First-principles data

Crystal	Space group	Case	Theory	Remark	Result
EuPd2Sn2	P4/nmm, tetragonal	-	WC	doubtful	density of states within about 0.2 eV of the Fermi energy 0.975 states/eV per atom; spin polarization near EF 52.90 %
TaVWN3	Amm2	+2.4% uniaxial strain along [001], other dimensions held	DFT-LDA	-	density of states within about 0.2 eV of the Fermi energy 0.432 states/eV per atom
WCrSiN	Pmm2, orthorhombic	-	DFT-LDA	-	density of states within about 0.2 eV of the Fermi energy 0.550 states/eV per atom; mean magnitude of the group velocity on the Fermi surface 2.673 10⁵ m/s; max. atomic spin moment ms 0.000 μB
IrPt3Ge2Si2	Pm, monoclinic	-	r2SCAN meta-GGA	-	density of states within about 0.2 eV of the Fermi energy 0.241 states/eV per atom
AuIn2	Fm-3m, cubic	-	PW91+SOC	-	density of states within about 0.2 eV of the Fermi energy 0.360 states/eV per atom; mean magnitude of the group velocity on the Fermi surface 10.94 10⁵ m/s
Pb3Ge5	P3m1, trigonal	-	r2SCAN meta-GGA	-	density of states within about 0.2 eV of the Fermi energy 0.286 states/eV per atom
MoReSe4	Cm, monoclinic	-2.4% axial strain in the [100] direction	SCAN	-	density of states within about 0.2 eV of the Fermi energy 0.408 states/eV per atom
NbMoRuCo	Pmmm	-	DFT (PBEsol)	-	density of states within about 0.2 eV of the Fermi energy 1.082 states/eV per atom; mean magnitude of the group velocity on the Fermi surface 4.441 10⁵ m/s; G_Hill 82.87 GPa; Young's modulus (Voigt–Reuss–Hill average) 225.0 GPa; Poisson's ratio (Voigt–Reuss–Hill average) 0.358; aggregate compressional wave velocity VP 6.003 km/s
VPtSSe3	P3m1, trigonal	-	PBE+D3(BJ)	-	density of states within about 0.2 eV of the Fermi energy 0.384 states/eV per atom; spin polarization near EF 73.25 %; max. atomic spin moment ms 1.273 μB
BaSnO2S	P4/mmm, tetragonal	-	DFT (PBE)	doubtful	density of states within about 0.2 eV of the Fermi energy 0.095 states/eV per atom
MoCoSi	F-43m, cubic	-	DFT (PBEsol)	-	density of states within about 0.2 eV of the Fermi energy 1.349 states/eV per atom; mean magnitude of the group velocity on the Fermi surface 1.867 10⁵ m/s; spin polarization near EF 32.12 %; G_Hill 89.30 GPa; Young's modulus (Voigt–Reuss–Hill average) 236.3 GPa; elastic stiffness c11 341.3 GPa
HfW2MoN4	P-3m1, trigonal	(10-10) biaxial strain, ε = +1.5%	DFT (PBE)	-	density of states within about 0.2 eV of the Fermi energy 0.369 states/eV per atom; energy relative to the unstrained structure 9.806 meV atom⁻¹; ⟨σ∥⟩ (tension positive) 9.888 GPa
TiSnS3Se	-	nanosheet, both in-plane lattice constants changed by +3%	r2SCAN+rVV10	-	density of states within about 0.2 eV of the Fermi energy 0.143 states/eV per atom
RbNbF3	Pm-3m, cubic	P = 16 GPa	DFT (PBE)	-	density of states within about 0.2 eV of the Fermi energy 0.967 states/eV per atom
Pd5CoSi2Ge	Amm2, orthorhombic	-3% axial strain in the [100] direction	MS2	-	density of states within about 0.2 eV of the Fermi energy 0.447 states/eV per atom
Nb6InSn	Pm-3, cubic	-	DFT (PBE)	doubtful: the k-mesh, or the interpolation on it, may be too coarse	density of states within about 0.2 eV of the Fermi energy 1.551 states/eV per atom